DFT results

Cs4RhCuC4 (space group P-3m1), +4.5% biaxial strain in the (11-20) plane, other dimensions held
functional: PBEsol
avg. NN distance rNN: 2.257 Å
minimum first-shell distance around C: 1.297 Å
longest C bond length in the first coordination shell: 1.297 Å

NiAsSe3 (space group C2/m, monoclinic), +3% shear strain between [100] and [010]
functional: rev-vdW-DF2
avg. NN distance rNN: 2.438 Å
minimum first-shell distance around Se: 2.399 Å
longest Se bond length in the first coordination shell: 2.678 Å

Sc3Y2N5 (space group I4/mmm, tetragonal), on the lattice of Sc3In2N5
functional: PBEsol
avg. NN distance rNN: 2.207 Å
average distance from the Y site to its 6 nearest neighbors: 2.313 Å

ordered ScVGe0.5Si0.5 (space group P4mm, tetragonal), +2% uniaxial strain along [100], other dimensions held
functional: PBE
avg. NN distance rNN: 2.646 Å
minimum first-shell distance around Ge: 2.621 Å
longest Ge bond length in the first coordination shell: 2.930 Å

NaIO2F2 (space group Cmcm, orthorhombic), +2.4% biaxial strain in the (010) plane, other dimensions held
functional: PBEsol
avg. NN distance rNN: 1.973 Å
minimum first-shell distance around Na: 2.342 Å
longest Na bond length in the first coordination shell: 2.425 Å

ordered Hf0.5Zr0.5PBr, freestanding sheet
functional: PBEsol
avg. NN distance rNN: 2.601 Å
thickness excluding van der Waals radii: 3.151 Å
unit cell dimension a: 3.705 Å
lattice parameter b: 6.415 Å
average distance from the Br site to its 3 nearest neighbors: 2.844 Å

Ag3Au3Sn2 (space group R-3m, rhombohedral), on the lattice of Ag3Cu3Sn2
functional: PBE
avg. NN distance rNN: 2.791 Å
average distance from the Au site to its 8 nearest neighbors: 2.801 Å

BAlNP (space group R3m, rhombohedral), +2% biaxial strain in the (0001) plane, other dimensions held
functional: PBEsol
avg. NN distance rNN: 1.783 Å
minimum first-shell distance around N: 1.594 Å
longest N bond length in the first coordination shell: 1.594 Å

NiZnInSb (space group P3m1, trigonal), +1.5% biaxial strain in the (0001) plane, other dimensions held
functional: PBE
avg. NN distance rNN: 2.616 Å
minimum first-shell distance around In: 2.703 Å
longest In bond length in the first coordination shell: 2.894 Å

ordered Sn0.5Ge0.5 (space group C2/m, monoclinic), +4.5% biaxial strain in the (010) plane, other dimensions held
functional: PBEsol
avg. NN distance rNN: 2.776 Å
minimum first-shell distance around Sn: 2.884 Å
longest Sn bond length in the first coordination shell: 3.593 Å

Hg3Sb (space group Pmm2, orthorhombic), on the lattice of Ag3Sb
functional: PBEsol
avg. NN distance rNN: 2.916 Å
average distance from the Hg site to its 12 nearest neighbors: 2.993 Å

ordered CuTlS0.5Se1.5 (space group C2, monoclinic), on the lattice of Cu2In2SSe3
functional: LDA
avg. NN distance rNN: 2.335 Å
average distance from the Tl site to its 4 nearest neighbors: 2.619 Å

cubic rubidium zinc fluoride, +0.75% shear strain between [110] and [001]
functional: PBEsol
avg. NN distance rNN: 2.224 Å
minimum first-shell distance around F: 2.055 Å
longest F bond length in the first coordination shell: 2.055 Å

NbPtSe4 (space group P2/m), on the lattice of VPtSe4
functional: PBE+D3(BJ)
avg. NN distance rNN: 2.541 Å
average distance from the Nb site to its 6 nearest neighbors: 2.581 Å

gold difluoride, freestanding sheet
functional: r²SCAN
remark: doubtful
avg. NN distance rNN: 2.086 Å
thickness excluding van der Waals radii: 1.537 Å
unit cell dimension a: 4.403 Å

FePtPd6 (space group Cmcm, orthorhombic), on the lattice of FePtNi6
functional: PBEsol
avg. NN distance rNN: 2.477 Å
average distance from the Pd site to its 12 nearest neighbors: 2.509 Å

hcp La (space group P63/mmc), +3% biaxial strain in the (0001) plane, other dimensions held
functional: LDA
avg. NN distance rNN: 3.639 Å
minimum first-shell distance around La: 3.639 Å
longest La bond length in the first coordination shell: 3.673 Å

GeTe, sheet
functional: PBE
avg. NN distance rNN: 2.731 Å
thickness excluding van der Waals radii: 3.040 Å
unit cell dimension a: 4.231 Å
lattice parameter b: 4.361 Å
average distance from the Te site to its 3 nearest neighbors: 2.826 Å

indium monoselenide, freestanding sheet, +1.2% uniaxial strain in its plane, at right angles to a shortest lattice vector
functional: PBE
avg. NN distance rNN: 2.677 Å
thickness excluding van der Waals radii: 5.356 Å
minimum first-shell distance around In: 2.677 Å
longest In bond length in the first coordination shell: 2.817 Å
in-plane lateral strain: -0.312 %

ordered Sn0.2Si0.8C (space group P3m1, trigonal), +2% uniaxial strain along [0001], other dimensions held
functional: PBEsol
avg. NN distance rNN: 1.926 Å
minimum first-shell distance around C: 1.868 Å
longest C bond length in the first coordination shell: 2.063 Å

YSc2N3 (space group C2/m, monoclinic), +3% biaxial strain in the (100) plane, other dimensions held
functional: r²SCAN
avg. NN distance rNN: 2.332 Å
minimum first-shell distance around N: 2.306 Å
longest N bond length in the first coordination shell: 2.458 Å

ReO3-type tungsten trioxide, -3% biaxial strain in the (110) plane, other dimensions held
functional: PBE
avg. NN distance rNN: 1.874 Å
minimum first-shell distance around W: 1.860 Å
longest W bond length in the first coordination shell: 1.889 Å

ZrSnS2Se2, freestanding sheet, -1% biaxial strain in its plane
functional: PBEsol
avg. NN distance rNN: 2.600 Å
thickness excluding van der Waals radii: 3.268 Å
minimum first-shell distance around S: 2.543 Å
longest S bond length in the first coordination shell: 2.634 Å

Fe2SbCl, freestanding sheet
functional: PBEsol
avg. NN distance rNN: 2.463 Å
thickness excluding van der Waals radii: 3.676 Å
unit cell dimension a: 3.426 Å
average distance from the Sb site to its 4 nearest neighbors: 2.618 Å